DFT results

Crystal; Symmetry; System; Functional; Remark; Electron affinity χ [eV]; lab value
InS (indium monosulfide); R3m; nanosheet, 1-layer; PBE+D3(BJ); -; 4.55; -
Cu2Bi2Al2S3Cl8; P63/m; nanosheet, 2-layer stack; GGA-PBE; -; 4.91; -
WMoO6; Pmc21; nanosheet, 1-layer; GGA-PBE; doubtful; 7.67; -
CsK3Cl4; R-3m; (11-20) surface, 11.6 Å film; GGA-PBE; -; 1.42; -
rock-salt aluminum nitride; -; (1 1 0) surface plane, 5.7 Å thin film; HSE; -; 3.46; AlN (wurtzite, P63mc): electron affinity 1.9 eV (298 K)
In4GaPAs4; I-4m2; (100) surface, 6.3 Å film; GGA-PBEsol; -; 4.67; -
Sb2Te3; R-3m; sheet, 3 layers; PBE+D3; -; 4.29; -
KCuS2; Cmcm; (1 0 0) surface plane, 10.8 Å thin film; PBEsol+D3(BJ); -; 4.23; -